First-principles data

TaMo₃As₄ [P-6m2] (-1% uniaxial deformation along [0001]) was studied in PET-MAD-S 1.6 (machine-learned potential), where its energy relative to the unstrained structure equals 1.788 meV atom⁻¹ and its longitudinal stress in uniaxial tension (+) or compression (−) equals -3.413 GPa.
Within PET-OMat-S (machine-learned potential), ZrTiGe₂Si₂ [C2] (+3% biaxial strain parallel to (001)) is found to have an energy relative to the unstrained structure of 19.75 meV atom⁻¹ and a direction-averaged in-plane stress σip (positive for tension) of 6.040 GPa.